First-principles data

With PBEsol, we obtain for wurtzite ZnS with Mg on 33.3% of the cation sites (stress-free, one quasi-random Zn32Mg16S48 cell, single domain) (remark: not checked against measurements) a piezoelectric coefficient d33 of 5.0 pm/V, a piezoelectric coefficient d31 of -2.7 pm/V, a piezoelectric coefficient d15 of -6.5 pm/V and a d33,f with in-plane substrate clamping, along c of 2.97 pm/V. Calculations on polar orthorhombic (Pca21) Hf0.75Zr0.25O2 with Ca on 3.12% of the cation sites and compensating vacancies on 1.56% of the O sites (stress-free, one quasi-random Hf23Zr8CaO63 cell, single domain, axis 1 the long one and 3 along the polarization as counted from fluorite) with r2SCAN (remark: not checked against measurements) yield a piezoelectric coefficient d33 of -1.5 pm/V, a piezoelectric coefficient d31 of -2.9 pm/V, a piezoelectric coefficient d32 of -2.3 pm/V, a piezoelectric coefficient d15 of -3.1 pm/V, a piezoelectric coefficient d24 of 6.8 pm/V and a d33,f with in-plane substrate clamping, along c of -3.07 pm/V. With LDA, we obtain for Sc,W-codoped polar orthorhombic Hf0.5Zr0.5O2 (Pca2₁) with 12.5% Sc and 6.25% W on the cation sites (at zero stress, single quasirandom Hf13Zr13Sc4W2O64 supercell without domain walls, tensor axes: 1 long axis, 3 along P (P = 0 in fluorite)) (remark: not checked against measurements) a piezoelectric coefficient d33 of -3.1 pm/V, a piezoelectric coefficient d31 of -2.8 pm/V, a piezoelectric coefficient d32 of -2.4 pm/V, a piezoelectric coefficient d15 of -3.3 pm/V, a piezoelectric coefficient d24 of 8.2 pm/V and a d33,f with in-plane substrate clamping, along c of -4.77 pm/V. Calculations on GaN (wurtzite), Be content 4.17% and Ge content 4.17% of cation sites (zero stress, one Ga44Be2Ge2N48 special quasirandom structure (SQS), single-domain) with r2SCAN+rVV10 (remark: this method missed its lab check) yield a piezoelectric coefficient d33 of 2.5 pm/V, a piezoelectric coefficient d31 of -1.3 pm/V, a piezoelectric coefficient d15 of -2.9 pm/V and a d33,f with in-plane substrate clamping, along c of 1.84 pm/V. Calculations on La,V-codoped polar orthorhombic ZrO2 (Pca2₁) with 9.38% La and 9.38% V on the cation sites (at zero stress, single quasirandom Zr26La3V3O64 supercell without domain walls, tensor axes: 1 long axis, 3 along P (P = 0 in fluorite)) with r2SCAN+rVV10 (remark: not checked against measurements; the polar phase is strongly distorted; uncertain, as one strain is very soft) yield a piezoelectric coefficient d33 of -0.7 pm/V, a piezoelectric coefficient d31 of -23.1 pm/V, a piezoelectric coefficient d32 of -8.1 pm/V, a piezoelectric coefficient d15 of -16.9 pm/V and a piezoelectric coefficient d24 of 16.5 pm/V. With PBEsol, we obtain for GaN (wurtzite), Sr content 4.17% and Ge content 4.17% of cation sites (zero stress, one Ga44Sr2Ge2N48 special quasirandom structure (SQS), single-domain) (remark: the same calculation in r2SCAN+rVV10 missed its lab check) a piezoelectric coefficient d33 of 3.0 pm/V, a piezoelectric coefficient d31 of -1.6 pm/V, a piezoelectric coefficient d15 of -3.8 pm/V and a d33,f with in-plane substrate clamping, along c of 2.12 pm/V. With HSE06, we obtain for Mg,Mo-codoped polar orthorhombic ZrO2 (Pca2₁) with 6.25% Mg and 6.25% Mo on the cation sites (at zero stress, single quasirandom Zr28Mg2Mo2O64 supercell without domain walls, tensor axes: 1 long axis, 3 along P (P = 0 in fluorite)) (remark: not checked against measurements) a piezoelectric coefficient d33 of -3.1 pm/V, a piezoelectric coefficient d31 of -12.2 pm/V, a piezoelectric coefficient d32 of -2.9 pm/V, a piezoelectric coefficient d15 of -9.0 pm/V, a piezoelectric coefficient d24 of 7.0 pm/V and a d33,f with in-plane substrate clamping, along c of -5.60 pm/V. Calculations on Y,P-codoped polar orthorhombic Hf0.5Zr0.5O2 (Pca2₁) with 6.25% Y and 6.25% P on the cation sites (at zero stress, single quasirandom Hf14Zr14Y2P2O64 supercell without domain walls, tensor axes: 1 long axis, 3 along P (P = 0 in fluorite)) with HSE06 (remark: not checked against measurements; functionals disagree widely) yield a piezoelectric coefficient d33 of 1.1 pm/V and a d33,f with in-plane substrate clamping, along c of -3.52 pm/V.